DFT results

[r²SCAN] amorphous Ga-Zn oxide (Ga:Zn = 1:1), O atom (bonded to 1 Ga and 3 Zn; to 1 Ga and 2 Zn without the defect; 2.97 Å from the defect) at interstitial H (charge -1; as H on metal; nearest metals Zn at 1.6 Å, Zn at 1.8 Å, Ga at 3.1 Å, Ga at 3.2 Å and Zn at 3.3 Å) (remark: such values missed their lab check; a learned potential made the glass; usually not the lowest form at this charge): oxygen-17 quadrupolar coupling C_Q = 3.41 MHz, electric field gradient asymmetry parameter = 0.46
[HSE06 on r²SCAN geometries] amorphous Ga2O3, O atom (bonded to 3 Ga; 3.66 Å from the defect) at an O vacancy holding one H (charge -1; as H on metal; the missing O was bonded to 3 Ga; nearest metals Ga at 1.9 Å, Ga at 1.9 Å, Ga at 2.0 Å, Ga at 2.6 Å and Ga at 3.2 Å) (remark: such values missed their lab check; a learned potential made the glass; metals trap two of the electrons): oxygen-17 quadrupolar coupling C_Q = 6.34 MHz
[HSE06 on r²SCAN geometries] gallium zinc oxide (amorphous, 5 Ga per 1 Zn), O atom (bonded to 3 Ga; to 2 Ga and 1 Zn without the defect; 1.63 Å from the defect) at an O vacancy (charge +2; the missing O was bonded to 3 Ga; nearest metals Ga at 1.9 Å, Ga at 2.2 Å, Ga at 2.3 Å, Ga at 3.0 Å and Ga at 3.5 Å) (remark: such values missed their lab check; a learned potential made the glass): oxygen-17 quadrupolar coupling C_Q = 5.59 MHz
[HSE06 on r²SCAN geometries] a-InGaZnO (In:Ga:Zn = 2:1:3), O atom (bonded to 1 In, 1 Ga and 2 Zn; 2.82 Å from the defect) at interstitial H (charge -1; as H on metal; nearest metals Zn at 1.7 Å, Zn at 1.7 Å, Zn at 2.5 Å, Zn at 2.7 Å and In at 3.0 Å) (remark: such values missed their lab check; a learned potential made the glass; usually not the lowest form at this charge; includes a lasting rearrangement of the glass): oxygen-17 quadrupolar coupling C_Q = 1.95 MHz
[LAK on r²SCAN geometries] a-InGaZnO (In:Ga:Zn = 2:1:1), O atom (bonded to 2 In and 1 Zn; 3.46 Å from the defect) at an O vacancy with one H 2.1 Å away (charge -1; as H on metal; the missing O was bonded to 2 In and 1 Ga; the metals nearest to the vacant site are Ga at 1.5 Å, In at 1.7 Å, In at 2.3 Å, Ga at 3.8 Å and In at 3.9 Å) (remark: such values missed their lab check; a learned potential made the glass; metals trap two of the electrons, and in HSE06 such forms are almost never as stable as charge +1; the sign means little, as η is near 1): oxygen-17 quadrupolar coupling C_Q = -3.60 MHz
[LAK on r²SCAN geometries] indium zinc oxide (amorphous, 2 In per 1 Zn), O atom (bonded to 3 In and 1 Zn; 3.53 Å from the defect) at interstitial H (charge -1; as a hydroxyl; nearest metals Zn at 2.3 Å, Zn at 2.4 Å, Zn at 2.7 Å, In at 2.7 Å and In at 3.0 Å) (remark: such values missed their lab check; a learned potential made the glass; it may ionize in a larger cell; metals trap two of the electrons, and in HSE06 such forms are almost never as stable as charge +1): oxygen-17 quadrupolar coupling C_Q = 2.77 MHz
[HSE06 on r²SCAN geometries] indium gallium oxide (amorphous, 3 In per 1 Ga), O atom (bonded to 1 In and 2 Ga at 1.83 to 2.17 Å), undefected host, quenched structure no. 6 (remark: such values missed their lab check; a learned potential made the glass): oxygen-17 quadrupolar coupling C_Q = 4.91 MHz
[r²SCAN] indium zinc oxide (amorphous, 1 In per 2 Zn), O atom (bonded to 1 In and 3 Zn at 1.94 to 2.10 Å), undefected host, quenched structure no. 6 (remark: such values missed their lab check; a learned potential made the glass): oxygen-17 quadrupolar coupling C_Q = -1.62 MHz, electric field gradient asymmetry parameter = 0.51
[r²SCAN] amorphous In-Ga-Zn oxide (In:Ga:Zn = 5:1:3), O atom (bonded to 2 In and 1 Zn; 3.02 Å from the defect) at interstitial H (charge +1; as a hydroxyl; nearest metals Zn at 2.3 Å, Zn at 2.4 Å, Zn at 2.6 Å, In at 2.8 Å and Zn at 3.0 Å) (remark: such values missed their lab check; a learned potential made the glass): oxygen-17 quadrupolar coupling C_Q = 4.42 MHz, electric field gradient asymmetry parameter = 0.14
[LAK on r²SCAN geometries] indium gallium oxide (amorphous, 1 In per 5 Ga), O atom (bonded to 3 Ga; 3.39 Å from the defect) at interstitial H (charge +1; as a hydroxyl; nearest metals Ga at 2.3 Å, Ga at 2.5 Å, In at 2.8 Å, Ga at 2.8 Å and In at 3.3 Å) (remark: such values missed their lab check; a learned potential made the glass; includes a lasting rearrangement of the glass): oxygen-17 quadrupolar coupling C_Q = 3.73 MHz
[HSE06 on r²SCAN geometries] amorphous-phase In2O3, O atom (bonded to 4 In at 2.07 to 2.28 Å) (the lower in coupling of 2 such), undefected host, quenched structure no. 6 (remark: such values missed their lab check; a learned potential made the glass): oxygen-17 quadrupolar coupling C_Q = -2.34 MHz
[LAK on r²SCAN geometries] amorphous In-Ga-Zn oxide (In:Ga:Zn = 4:1:1), O atom (bonded to 2 In and 1 Ga; 3.12 Å from the defect) at interstitial H (charge -1; as a hydroxyl; nearest metals Zn at 2.4 Å, In at 2.7 Å, In at 3.1 Å, Ga at 3.1 Å and Ga at 3.2 Å) (remark: such values missed their lab check; a learned potential made the glass; it may ionize in a larger cell; metals trap two of the electrons, and in HSE06 such forms are almost never as stable as charge +1; includes a lasting rearrangement of the glass): oxygen-17 quadrupolar coupling C_Q = 5.63 MHz
[r²SCAN] a-InGaZnO (In:Ga:Zn = 1:1:2), O atom (bonded to 2 In and 1 Ga; 2.85 Å from the defect) at an O vacancy with one H 3.4 Å away (charge -1; as H on metal; the missing O was bonded to 1 Ga and 3 Zn; the metals nearest to the vacant site are Zn at 1.5 Å, Ga at 1.6 Å, Zn at 2.8 Å, Zn at 3.3 Å and Zn at 3.4 Å) (remark: such values missed their lab check; a learned potential made the glass; metals trap two of the electrons, and in HSE06 such forms are almost never as stable as charge +1): oxygen-17 quadrupolar coupling C_Q = 4.90 MHz, electric field gradient asymmetry parameter = 0.15
[r²SCAN] a-InGaZnO (In:Ga:Zn = 1:2:1), O atom (bonded to 2 Ga and 1 Zn; 3.13 Å from the defect) at an O vacancy (charge +2; the missing O was bonded to 2 In and 1 Ga; nearest metals Ga at 2.4 Å, In at 2.4 Å, In at 2.4 Å, Zn at 3.0 Å and In at 3.6 Å) (remark: such values missed their lab check; a learned potential made the glass): oxygen-17 quadrupolar coupling C_Q = -4.76 MHz, electric field gradient asymmetry parameter = 0.39
[LAK on r²SCAN geometries] amorphous In-Ga-Zn oxide (In:Ga:Zn = 3:1:2), O atom (bonded to 1 In, 1 Ga and 2 Zn; 3.01 Å from the defect) at an O vacancy with one H 4.0 Å away (charge -1; as H on metal; the missing O was bonded to 2 In and 2 Zn; the metals nearest to the vacant site are In at 1.3 Å, In at 1.7 Å, In at 2.8 Å, Zn at 3.8 Å and Ga at 3.8 Å) (remark: such values missed their lab check; a learned potential made the glass; metals trap two of the electrons, and in HSE06 such forms are almost never as stable as charge +1): oxygen-17 quadrupolar coupling C_Q = -2.54 MHz
[HSE06 on r²SCAN geometries] indium gallium oxide (amorphous, 1 In per 2 Ga), O atom (bonded to 2 In and 2 Ga; 3.29 Å from the defect) at an O vacancy holding one H (charge -1; as H on metal; the missing O was bonded to 2 In and 1 Ga; nearest metals In at 1.6 Å, Ga at 1.8 Å, In at 2.5 Å, Ga at 3.1 Å and Ga at 3.3 Å) (remark: such values missed their lab check; a learned potential made the glass; metals trap two of the electrons, and in HSE06 such forms are almost never as stable as charge +1): oxygen-17 quadrupolar coupling C_Q = 1.52 MHz